Q: What does HSE06 give for interstitial Cu in monoclinic hafnium oxide (net spin 1 μB at charge 0 and 0 μB at charge -1) (remark: one charge is never the lowest (negative U))?
A: The mass-weighted structural difference ΔQ = (Σ m_i ΔR_i²)^½ between charge states 0 and -1 is 2.56 amu^½ Å and the ΔR_max between charge states 0 and -1 is 0.15 Å.

Q: What does HSE06 give for W on the Ga site in monoclinic gallium oxide (on the Ga site with 6 O neighbours at a mean 2.00 Å, net spin 0 μB at charge +3 and 1 μB at charge +2)?
A: The mass-weighted structural difference ΔQ = (Σ m_i ΔR_i²)^½ between charge states +3 and +2 is 2.18 amu^½ Å and the ΔR_max between charge states +3 and +2 is 0.12 Å.

Q: What does DD-r²SCAN give for Ta on the Si site in β-silicon nitride (net spin 1 μB at charge -2 and 0 μB at charge -3)?
A: The mass-weighted structural difference ΔQ = (Σ m_i ΔR_i²)^½ between charge states -2 and -3 is 6.34 amu^½ Å and the ΔR_max between charge states -2 and -3 is 0.82 Å.

Task: estimate the HSE06 result for Mg on the Zn site next to a missing O atom in monoclinic IGZO (InGaZnO4) (space group P2/m) (with its cations ordered, on the O site with 3 In + 1 Zn neighbours at a mean 2.12 Å, net spin 1 μB at charge +1 and 0 μB at charge 0, in a metastable form at charge 0) (remark: one charge is never the lowest (negative U); the pair isn't bound at some charges).
Answer: mass-weighted structural difference ΔQ = (Σ m_i ΔR_i²)^½ between charge states +1 and 0 3.75 amu^½ Å and ΔR_max between charge states +1 and 0 0.18 Å

Task: estimate the HSE06 result for interstitial Co in wurtzite gallium nitride (net spin 3 μB at charge +2 and 2 μB at charge +1).
Answer: mass-weighted structural difference ΔQ = (Σ m_i ΔR_i²)^½ between charge states +2 and +1 1.46 amu^½ Å and ΔR_max between charge states +2 and +1 0.07 Å

Task: estimate the r²SCAN result for interstitial Cu in α-quartz silica (space group P3_221) (net spin 1 μB at charge 0 and 0 μB at charge -1, in a metastable form at charge -1) (remark: one charge is never the lowest (negative U)).
Answer: mass-weighted structural difference ΔQ = (Σ m_i ΔR_i²)^½ between charge states 0 and -1 3.36 amu^½ Å and ΔR_max between charge states 0 and -1 0.27 Å

Task: estimate the HISS result for interstitial Ag in 4H-SiC (space group P63mc) (net spin 0 μB at charge +1 and 1 μB at charge 0) (remark: one charge is never the lowest (negative U)).
Answer: mass-weighted structural difference ΔQ = (Σ m_i ΔR_i²)^½ between charge states +1 and 0 8.38 amu^½ Å and ΔR_max between charge states +1 and 0 0.77 Å

Q: What does r²SCAN give for interstitial Sc in silicon-I (net spin 2 μB at charge +1 and 3 μB at charge 0) (remark: the spin is unsure)?
A: The mass-weighted structural difference ΔQ = (Σ m_i ΔR_i²)^½ between charge states +1 and 0 is 0.71 amu^½ Å and the ΔR_max between charge states +1 and 0 is 0.05 Å.

Task: estimate the HSE06 result for a missing N atom in 2H-aluminum nitride (net spin 1 μB at charge +2 and 0 μB at charge +1).
Answer: mass-weighted structural difference ΔQ = (Σ m_i ΔR_i²)^½ between charge states +2 and +1 2.72 amu^½ Å and ΔR_max between charge states +2 and +1 0.41 Å

Q: What does HSE06 give for interstitial hydrogen near the Si4O5N2/Si(001) heterointerface (1.3 Å into the Si from interface 1, bonded to 1 Si at charge +1, bonded to 1 Si at charge -1) (remark: one site in one model; includes a wider rearrangement of the stack; not converged with the cell's size; its depth differs with its charge; this method missed its lab check; includes rebonding)?
A: The mass-weighted atomic displacement on charge capture or emission, ΔQ (+1/-1) is 7.2 amu^½ Å.

Task: estimate the DD-r²SCAN result for interstitial Au in α-alumina (space group R-3c) (net spin 0 μB at charge +3 and 1 μB at charge +2, in a metastable form at charge +2) (remark: the same atoms are lower as another defect).
Answer: mass-weighted structural difference ΔQ = (Σ m_i ΔR_i²)^½ between charge states +3 and +2 4.43 amu^½ Å and ΔR_max between charge states +3 and +2 0.63 Å

Task: estimate the r²SCAN result for Mn on the La site in hexagonal lanthanum oxide (net spin 3 μB at charge +1 and 4 μB at charge 0, in a metastable form at charge 0) (remark: one charge is never the lowest (negative U)).
Answer: mass-weighted structural difference ΔQ = (Σ m_i ΔR_i²)^½ between charge states +1 and 0 2.86 amu^½ Å and ΔR_max between charge states +1 and 0 0.25 Å